Calculated properties

compound & symmetry & case & functional & remark & result \\
\hline
hexagonal Sc$_2$Al & No. 194 & anti-site disordering, chemical long-range order 0.76 on a scale from 0 for random to 1 for ordered, stationary atoms, mean over directions & LDA + Kubo-Greenwood on PBEsol geometries & not checked against measurements & ρ$_0$ 182 uOhm cm \\
Mn in place of one Ti atom 2.2 Å below the TiN(100) surface & - & - & r2SCAN+rVV10 on rescaled rev-vdW-DF2 geometries & the same calculation in rev-vdW-DF2 missed its lab check on pure metals & substitutional defect formation energy E$_f$ (μ_Mn from the isolated atom, μ_Ti from the elemental solid) -0.69 eV; segregation energy ΔE$_{seg}$ referenced to a like site 4.2 Å beneath the surface (negative values favour this site) -0.16 eV \\
amorphous indium zinc oxide with an atomic In:Zn ratio of 5:1 & - & In atom (bonded to 6 O; 3.92 Å from the defect) at an O vacancy with one H 2.8 Å away (charge -1; as H on metal; the missing O was bonded to 3 In; the metals nearest to the vacant site are In at 1.5 Å, In at 1.9 Å, In at 2.3 Å, In at 2.8 Å and In at 3.4 Å) & LAK on r2SCAN geometries & such values missed their lab check, which had only other elements; a learned potential made the glass; metals trap two of the electrons, and in HSE06 such forms are almost never as stable as charge +1 & quadrupole coupling constant C_Q of ¹¹⁵In 162 MHz \\
SiF$_2$N(CH$_3$)$_2$* dissociation to SiFN(CH$_3$)$_2$* + F* on the CoSi$_2$(110) surface exposing both Co and Si & - & - & harmonic transition-state theory on r2SCAN+rVV10//rev-vdW-DF2 & the same calculation in rev-vdW-DF2 missed its lab check on barriers & log10 of the forward rate constant in s⁻¹ at 200 °C 5.4; log10 of the forward rate constant in s⁻¹ at 300 °C 6.8; log10 of the forward rate constant in s⁻¹ at 400 °C 7.8 \\
hafnon (hafnium(IV) silicate) & - & N–P defect pair (N$_\text{O}$–P$_\text{Si}$), charge -2, atom: Hf with 7 O at 2.03 to 2.45 Å and 1 N at 2.14 Å, 2.1 Å from the defect & r2SCAN ΔSCF & such values missed their lab check, which had only other elements; the frozen core may make Hf's shifts 10 to 20% too large & Hf 4f core-electron binding energy shift (ΔCEBE) relative to the pristine lattice -1.52 eV; Hf 4f initial-state CLS vs. defect-free bulk -1.43 eV; final-state contribution to the Hf 4f core-level shift relative to the perfect crystal -0.09 eV \\
SiO$_2$ on pseudomorphic Si$_{0.75}$Ge$_{0.25}$(110) with the in-plane lattice constant of Si & - & Si dangling bond (backed by three Si, a centre of the Pb family) near the interface, 0.9 Å into the Si0.75Ge0.25 from interface 1, total charge 0, reaction: Si• + NH3 → Si-NH2 + H & LC-ωPBE & one path at one site in one model; the bonds that change differ from those named; the released atom ends up bonded, not free; not checked against measurements & apparent activation energy relative to the separated neutral dangling bond and gas-phase NH$_3$ 1.20 eV \\
breaking of the Si-C bond by H2O attack on Si(OH)$_3$-CH$_3$ (a molecular model of low-k organosilicate) in aqueous media & - & extra explicit H2O: 4, medium: pure water, mechanism: direct with no adduct & PBE0-D3(BJ)/SMD//B3LYP-D4 & this method missed its lab check; the change with temperature is unreliable & per-bond log10 TST rate (rate in s⁻¹) in water alone at T = 80 °C -17.8; per-bond log10 TST rate (rate in s⁻¹) in water alone at T = 160 °C -14.0 \\
4H-carborundum & - & P–vacancy defect pair (P$_\text{Si}$–V$_\text{Si}$), hk configuration on Si sites, total magnetic moment 2 μ_B for q = -1 and 1 μ_B for q = -2 & HISS & from an extrapolated curve; such barriers missed their lab check, and real ones can be far lower & classical electron capture barrier at charge -1 from the configuration coordinate diagram 0.20 eV \\
ordered Hf$_{0.5}$Zr$_{0.5}$O$_2$ & No. 7 & N at an interstitial site (N$_\text{i}$), total magnetic moment 1 μB for q = +2 and 0 μB for q = +1, metastable configuration at q = +1 & DD-r2SCAN & from an extrapolated curve; such barriers missed their lab check, and real ones can be far lower & classical electron capture barrier at charge +2 from the configuration coordinate diagram 1.29 eV \\
Al diffusion along the coincidence interface of Ir(111) with N-terminated TiN(111) & - & matched at 16:13 surface cells, rotated by 13.9°, TiN strained by 0.8% and 0.8% & RPBE & the same calculation in r2SCAN missed its lab check; an idealized interface & energy of substitutional Al above the most favourable Al configuration there 0.00 eV; relative energy of the substitutional Al–vacancy pair on Ir sites, referenced to the most stable Al state there 0.47 eV; Al interstitial(cy) energy relative to the Al ground-state configuration there 0.25 eV \\
H-terminated Si(100)-(2×1) with one H per dimer atom & - & reaction Si-H* + AlMe3 → Si-Me* + AlHMe2 (ligand's swap with surface hydrogen), 1.18 nm² supercell & transition-state theory on HSE06-D3(BJ)//r2SCAN+rVV10 & not checked against measurements & decadic logarithm of the unimolecular rate constant (s⁻¹) for reaction of the adsorbed complex at 300 °C 3.4; decadic logarithm of the unimolecular rate constant (s⁻¹) for reaction of the adsorbed complex at 400 °C 4.6 \\
monoclinic hafnium(IV) oxide & No. 14 & Cu replacing Hf (Cu$_\text{Hf}$), charge -2, 1 unpaired electron, off-site Cu, no free-carrier scattering, 1×10²⁰ cm⁻³, direction-averaged & PBEsol (partly with r2SCAN force constants) + T-matrix and Boltzmann transport & the same calculation in r2SCAN missed its lab check on dopants that give free carriers; the defect's scattering is probably a little low; leaves out scattering by the defect's spin or reorientation; the host's anharmonic force constants fit less well than usual & κ$_L$ reduction at room temperature 23 %; additional thermal resistivity at room temperature 23 m K/kW \\
Si$_{0.5}$Ge$_{0.5}$(100)-(2×1) with one H on each dimer atom, then O added at 13.1 per nm² & - & recoil ejection of Si(OH)2 from the surface, outward normal recoil of the entire Si(OH)$_2$ group, E = 12.34 eV (2 Si-O bonds to the substrate, Si depth 1.80 Å from the topmost atom), 1.22 nm² lateral cell, 0 K, 1 trajectory, ejected fragment = kicked atoms + ligands carried along − any that split off & r2SCAN molecular dynamics & - & restoring force on the departing fragment at 8.46 fs 7.58 eV/Å; restoring force on the departing fragment at 19.42 fs 8.81 eV/Å; restoring force on the departing fragment at 34.04 fs 2.41 eV/Å; restoring force on the departing fragment at 57.27 fs 2.87 eV/Å; restoring force on the departing fragment at 102.44 fs 1.73 eV/Å \\
aluminium nitride & - & Hf–Hf defect pair (Hf$_\text{Al}$–Hf$_\text{Al}$), charge -1, spin 1/2, about Cs symmetry, nucleus: Hf with 5 N at 2.04 to 2.93 Å, part of the defect and with the most spin, mean of 2 alike & PBEsol on HSE06 geometries & - & local spin population from Voronoi analysis 0.248 electrons \\
NH$_3$* → NH$_2$* + H* on Rh(111) already carrying 9.9 × 10¹⁴ CO/cm² & - & surface cell area 1.01 nm² & optB88-vdW//rev-vdW-DF2 & not checked against measurements & reaction energy E$_{rxn}$, non-interacting separate adsorbates 1.07 eV \\
amorphous indium gallium oxide with an atomic In:Ga ratio of 1:5 & - & O atom (bonded to 3 Ga; 3.56 Å from the defect) at an O vacancy holding two H (charge +2; as one H on metal and a hydroxyl; the missing O was bonded to 1 In and 2 Ga; nearest metals Ga at 1.8 Å, Ga at 1.9 Å, In at 2.5 Å, Ga at 3.2 Å and Ga at 3.6 Å) & LAK on r2SCAN geometries & such values missed their lab check; a learned potential made the glass & ¹⁷O quadrupole coupling constant (C_Q) 5.20 MHz \\
amorphous Ga-Zn oxide (Ga:Zn = 1:5) & - & O atom (bonded to 3 Ga; 2.80 Å from the defect) at an O vacancy holding two H (charge +2; as one H on metal and a hydroxyl; the missing O was bonded to 2 Ga and 1 Zn; nearest metals Ga at 1.7 Å, Zn at 2.0 Å, Ga at 2.9 Å, Zn at 3.0 Å and Ga at 3.3 Å) & LAK on r2SCAN geometries & such values missed their lab check; a learned potential made the glass & ¹⁷O quadrupole coupling constant (C_Q) 4.82 MHz \\
amorphous indium zinc oxide with an atomic In:Zn ratio of 1:5 & - & O atom (bonded to 2 In and 2 Zn at 1.95 to 2.25 Å), defect-free quenched configuration #6 & r2SCAN with semicore states & such values missed their lab check; a learned potential made the glass; the sign means little, as η is near 1 & ¹⁷O quadrupole coupling constant (C_Q) -2.17 MHz \\
the reaction Ni(CO)* → Ni* + CO* on Ni-terminated δ-Ni2Si(100) (axes b < a < c) precovered with 15.3 Si per nm² & - & 1.05 nm² cell & rev-vdW-DF2 & the barrier may be far too high, as the path may not begin at the reactant's lowest pose & r(Ni···C) of the scissile bond in the transition structure 2.46 Å; ν‡ (magnitude of the imaginary frequency, fixed slab) 77 cm-1; net charge on the adsorbate at the saddle point (Bader partitioning) -0.93 e; ΔE$_{ZPE}$‡ for the forward reaction -0.03 eV \\
Cl-saturated Ge(111) (one Cl bonded to each top Ge atom) after 1.6 Cl per nm² has been adsorbed & - & 1.25 nm² surface cell & rev-vdW-DF2//r2SCAN+rVV10 & a rebuilt layer, which a real surface needn't reach; r2SCAN+rVV10 missed its lab check on level shifts & vacuum level shift relative to the unmodified surface, referenced to the electrostatic potential deep in the slab 0.13 eV \\
reaction HfCp(NH)Cl* → Hf(NH)Cl* + (Cp)* on Hf/N-terminated HfN(100) & - & - & rev-vdW-DF2 & the barrier may be too low, as DFT didn't follow the whole path; a much lower path may exist; DFT didn't follow the whole path & r(Hf···C) of the scissile bond in the transition structure 2.87 Å; ν‡ (magnitude of the imaginary frequency, fixed slab) 51 cm-1; net charge on the adsorbate at the saddle point (Bader partitioning) -0.98 e; ΔE$_{ZPE}$‡ for the forward reaction -0.07 eV \\
hydroxylated α-Al2O3(1-102), with 4.1 terminal OH and 4.1 bridging OH per nm² & - & surface Al atom (bonded to 5 O, and to Cl of the adsorbate; 1.6 Å below the adsorbate-free surface's top heavy atom) beside reacted SiCl4 (split into Cl3Si (on O) and Cl (on Al)), coverage 0.82 per nm² & PBEsol ΔSCF on r2SCAN+rVV10 geometries & its lab check passed, but had no case like this; its calibration, in a metal, may not carry over; other products may be lower & BE(Al 2p3/2) relative to E$_{vac}$ of the surface prior to adsorption (single-line experimental calibration) 78.96 eV \\
oxygen vacancy in amorphous In–Ga–O (In:Ga = 1:2) & - & no. of sampled sites that can trap electrons: 32, Fermi level position: CBM & HSE06 & a learned potential made the glass; not checked against measurements & percentage of sites whose stable charge state is +2 56 %; percentage of sites whose stable charge state is 0 44 % \\
one F atom on suspended 1H-WSe$_2$ monolayer with a closest-spaced top–bottom pair of Se vacancies & - & at the top of the permeation barrier & HSE06-D3(BJ) on r2SCAN+rVV10 geometries & bonds of the sheet break open & net spin magnetisation 1 Bohr magnetons; theoretical zone-center energy gap in a periodic sheet of 79 atoms 0.64 eV \\
baddeleyite (zirconium(IV) oxide) & - & Nb–Si defect pair (Nb$_\text{Zr}$–Si$_\text{Zr}$), charge -1, spin 1, about C1 symmetry, nucleus: Si with 4 O at 1.65 to 1.69 Å, part of the defect, 3.6 Å from the atom with the most spin & HSE06 & the isotropic part lacks core polarization & isotropic hyperfine constant a(²⁹Si) -9.19 MHz; silicon-29 dipolar hyperfine coupling constant (A∥ − A$_{iso}$)/2 -0.54 MHz \\
orthorhombic ordered Mg$_{0.5}$Zn$_{0.5}$O & No. 26 & S replacing O (S$_\text{O}$), ordered alloy, Wyckoff position 2a, neighbors: 2 Mg + 2 Zn, mean distance 1.98 Å & DD-RSH-CAM & a further charge may be stable & highest stable defect charge state 4 e; minimum stable charge state 0.00 e \\
AlI$_3$ adsorbed on Br-precovered (7.2 nm⁻²) Al-terminated Al$_3$Ta(110) & - & surface cell area 1.4 nm² & rev-vdW-DF2 & the surface itself rearranges; the layer rearranges into a lower form than its reference; an adsorbed state may be short-lived; the layer has a lower arrangement that the search missed; may include a further rebuilding of the surface & q$_{ads}$ (Bader) 0.04 e; change in work function due to adsorption 0.48 eV; maximum harmonic vibrational wavenumber of the adsorbate 384 cm-1 \\
Gd,F-codoped polar orthorhombic Hf$_{0.5}$Zr$_{0.5}$O$_2$ (Pca2₁) with Gd on 12.5% of cation sites and F on 6.25% of anion sites & - & unstressed, disorder represented by a single Hf$_{14}$Zr$_{14}$Gd$_4$O$_{60}$F$_4$ quasirandom cell & HSE06 & not checked against measurements; 4f levels left out & theoretical energy gap (counting any defect levels) 5.71 eV \\
polar orthorhombic ZrO$_2$ (space group 29) with cation-site Mg at 6.25% and compensating O vacancies on 3.12% of the O sublattice & - & biaxially strained (+2%) (001) film, single Zr$_{30}$Mg$_2$O$_{62}$ SQS, coherent polarization reversal through the tetragonal structure & PBEsol & the same calculation in r2SCAN+rVV10 missed its lab check; the tetragonal structure is distorted; real films switch at far lower fields & forward intrinsic coercive field (maximum-slope estimate from the switching path) 6.1 MV/cm; intrinsic coercive field from the maximum slope of the switching path, backward 6.9 MV/cm \\
gallium mononitride & - & P–H defect pair (P$_\text{N}$–H$_\text{i}$), total magnetic moment 1 μB for q = 0 and 0 μB for q = -1, metastable configuration at q = 0 & HSE06 & one charge is never the lowest (negative U); such values missed their lab check & relaxation energy in charge state 0, from the equilibrium geometry of charge state -1 0.63 eV; Huang–Rhys factor S for relaxation in charge state 0 from the geometry of charge state -1 15; effective mode energy in charge state 0, one-dimensional 0/-1 configuration coordinate 36 meV; relaxation energy in charge state -1, from the equilibrium geometry of charge state 0 0.95 eV; Huang–Rhys factor S for relaxation in charge state -1 from the geometry of charge state 0 19; effective mode energy in charge state -1, one-dimensional 0/-1 configuration coordinate 47 meV \\
clean Re(0001) single-crystal surface & - & ordered monolayer of the phosphonic acid C8H19O3P (R-PO(OH)2 → RPO3H* + ½ H2, R = octyl), coverage 3.81 molecules nm⁻², 1 per surface cell & optB88-vdW on rev-vdW-DF2 geometries & not checked against measurements & grafting energy per molecule from the vapour onto the ungrafted surface (favourable when negative) -3.15 eV \\
aqueous [Mo(SO4)(H2O)5]⁺ & - & octahedral, quartet, ligand bound by 1 sulfuryl O; ligand, in any protonation state: sulfate & B3LYP-D4/C-PCM with no outer waters & - & harmonic frequency of the highest-energy normal mode 3792 cm-1 \\